{"compound": "hexagonal trititanium aluminide (Ti3Al)", "space_group": "#194", "system": "(10-10) face, thickness t = 14.8 Å", "method": "r2SCAN", "average nearest-neighbor distance [Å]": 2.775, "film thickness measured between the outermost atomic centers [Å]": 13.06, "minimum distance between any two atoms [Å]": 2.716}
{"compound": "orthorhombic Sc2Pt5Zn (100) surface", "space_group": "#55", "system": "thickness t = 13.9 Å", "method": "HSEsol", "N(E) within ~0.2 eV of E_F [states/eV per atom]": 0.208}
{"compound": "FePd2O6", "system": "two-dimensional structure", "method": "r2SCAN", "remark": "doubtful: the cell's symmetry or starting geometry may have kept it from a lower structure", "N(E) within ~0.4 eV of E_F [states/eV per atom]": 0.319, "spin polarization around the Fermi energy [%]": 91.04}
{"compound": "monoclinic Cu2ZnSnSe3Te", "space_group": "#8", "system": "Mg substituting for Zn (MgZn), on 1 of 4 sublattice sites", "method": "r2SCAN", "N(E) within ~0.4 eV of E_F [states/eV per atom]": 0.126}
{"compound": "monoclinic Ba3Mg2Al7", "space_group": "#12", "system": "Li substituting for Mg (LiMg), on 1 of 6 sublattice sites", "method": "PBEsol", "N(E) within ~0.4 eV of E_F [states/eV per atom]": 0.446}
{"compound": "tetragonal BaNbNiAs2", "space_group": "#119", "system": "neutral As vacancy (VAs), 25-atom supercell, referenced to the pure elements", "method": "PBEsol", "ΔE_f [eV]": 2.98}
{"compound": "tetragonal TiNi8 (100) surface", "space_group": "#139", "system": "thickness t = 7.4 Å", "method": "r2SCAN", "average nearest-neighbor distance [Å]": 2.429, "film thickness measured between the outermost atomic centers [Å]": 6.130, "minimum distance between any two atoms [Å]": 2.396}
{"compound": "monoclinic Ca2SnGeSe4", "space_group": "#10", "system": "neutral interstitial Li atom (Li_i), 32-atom supercell, referenced to the pure elements", "method": "r2SCAN+SOC", "remark": "doubtful: it includes the strain energy of another functional's geometry", "ΔE_f [eV]": 0.03}